Computed values

TiMnRhGe (F-43m), on the lattice of TiMnRhSn by PBEsol+SOC (remark: doubtful: so small a gap may close between the k-points) → computed VBM–CBM gap 0.08 eV